First-principles data

compound & space group & theory & result \\
\hline
GeS2V & P6_3/mmc & r2SCAN & field gradient Vzz (Ge) 6.21 ×10²¹ V/m²; field gradient's asymmetry (Ge) 0.00; quadrupole coupling size (Ge) 29.4 MHz; highest NQR line (Ge) 4.90 MHz; field gradient Vzz (V) -3.44 ×10²¹ V/m²; field gradient's asymmetry (V) 0.00 \\
InPt6Rh & C2/m & r2SCAN & field gradient Vzz (Rh) 2.04 ×10²¹ V/m²; field gradient's asymmetry (Rh) 0.59; field gradient Vzz (In) -0.99 ×10²¹ V/m²; field gradient's asymmetry (In) 0.66; quadrupole coupling size (In) 18.5 MHz; highest NQR line (In) 2.97 MHz \\
Cs2LiCuF6 & P-3m1 & r2SCAN & field gradient Vzz (F) 12.3 ×10²¹ V/m²; field gradient's asymmetry (F) 0.16 \\
HfO4Sr2 & I4_1/acd & r2SCAN & field gradient Vzz (Sr) -9.60 ×10²¹ V/m²; field gradient's asymmetry (Sr) 0.66; quadrupole coupling size (Sr) 70.8 MHz; highest NQR line (Sr) 11.4 MHz; field gradient Vzz (Hf) 4.39 ×10²¹ V/m²; field gradient's asymmetry (Hf) 0.00 \\
S2SnTi & P3m1 & r²SCAN+rVV10 & field gradient Vzz (Ti) -2.57 ×10²¹ V/m²; field gradient's asymmetry (Ti) 0.00; quadrupole coupling size (Ti) 15.4 MHz; highest NQR line (Ti) 3.29 MHz; field gradient Vzz (Sn) 17.3 ×10²¹ V/m²; field gradient's asymmetry (Sn) 0.00 \\
Al2Ca5O14Si3 & C2/c & r2SCAN & field gradient Vzz (Al) -0.28 ×10²¹ V/m²; field gradient's asymmetry (Al) 0.30; quadrupole coupling size (Al) 0.985 MHz; highest NQR line (Al) 0.291 MHz \\
Fe3GaAs & P-6m2 & r2SCAN & field gradient Vzz (Ga) 17.6 ×10²¹ V/m²; field gradient's asymmetry (Ga) 0.00; quadrupole coupling size (Ga) 72.8 MHz; highest NQR line (Ga) 36.4 MHz; field gradient Vzz (As) -1.50 ×10²¹ V/m²; field gradient's asymmetry (As) 0.00 \\
AgIn5Mg4 & P4/mmm & r2SCAN & field gradient Vzz (Ag) -0.14 ×10²¹ V/m²; field gradient's asymmetry (Ag) 0.00 \\
ClFRa & P4/nmm & r²SCAN+rVV10 & field gradient Vzz (F) 0.019 ×10²¹ V/m²; field gradient's asymmetry (F) 0.00 \\
Cu5PPt6 & C2/m & r2SCAN & field gradient Vzz (P) -2.16 ×10²¹ V/m²; field gradient's asymmetry (P) 0.61 \\
Cu2OSeSr & Cmcm & r2SCAN & field gradient Vzz (Se) -13.0 ×10²¹ V/m²; field gradient's asymmetry (Se) 0.83 \\
Ir2PdZn6 & P-31m & r2SCAN & field gradient Vzz (Pd) -10.0 ×10²¹ V/m²; field gradient's asymmetry (Pd) 0.00; quadrupole coupling size (Pd) 160 MHz; highest NQR line (Pd) 47.9 MHz; field gradient Vzz (Zn) 3.49 ×10²¹ V/m²; field gradient's asymmetry (Zn) 0.79 \\